First-principles data

| compound | symmetry | method | result |
|---|---|---|---|
| CaCu3Co4O12 | Im-3 | r2SCAN | first-neighbor distance r(Cu–O) 1.84 angstrom; first-neighbor distance r(Co–O) 1.89 angstrom; first-neighbor distance r(Ca–O) 2.51 angstrom |
| NdHO (neodymium hydride oxide) | P4/nmm | r2SCAN | first-neighbor distance r(Nd–O) 2.34 angstrom; first-neighbor distance r(Nd–H) 2.43 angstrom |
| TaS2 (tantalum disulphide) | P63/mmc | r²SCAN+rVV10 | first-neighbor distance r(Ta–S) 2.47 angstrom |
| LiBaBS3 | P21/c | r2SCAN | first-neighbor distance r(B–S) 1.82 angstrom; first-neighbor distance r(Li–S) 2.42 angstrom; first-neighbor distance r(Ba–S) 3.17 angstrom |
| TiP3O9 (titanium metaphosphate) | Cc | r²SCAN+U | first-neighbor distance r(P–O) 1.48 angstrom; first-neighbor distance r(Ti–O) 1.99 angstrom |
| RbNiBr3 | P63/mmc | r²SCAN+U+rVV10 | first-neighbor distance r(Ni–Br) 2.56 angstrom; first-neighbor distance r(Rb–Br) 3.64 angstrom |
| α-caesium bifluoride | - | r2SCAN | first-neighbor distance r(H–F) 1.14 angstrom; first-neighbor distance r(Cs–F) 3.09 angstrom |
| Sc6OsTe2 | P-62m | r2SCAN | first-neighbor distance r(Sc–Os) 2.67 angstrom; first-neighbor distance r(Sc–Te) 3.01 angstrom |
| CuCoF6 | C2/m | r²SCAN+U+rVV10 | first-neighbor distance r(Co–F) 1.84 angstrom; first-neighbor distance r(Cu–F) 1.89 angstrom |
| Sr3Cu2Sc2O5S2 | I4/mmm | r2SCAN | first-neighbor distance r(Sc–O) 1.98 angstrom; first-neighbor distance r(Cu–S) 2.42 angstrom; first-neighbor distance r(Sr–O) 2.53 angstrom |
| Hg3Se2S | Cc | r²SCAN+rVV10 | first-neighbor distance r(Hg–S) 2.55 angstrom; first-neighbor distance r(Hg–Se) 2.65 angstrom |
| Ag2TiTeO6 | R3 | r2SCAN | first-neighbor distance r(Te–O) 1.92 angstrom; first-neighbor distance r(Ti–O) 1.93 angstrom; first-neighbor distance r(Ag–O) 2.37 angstrom |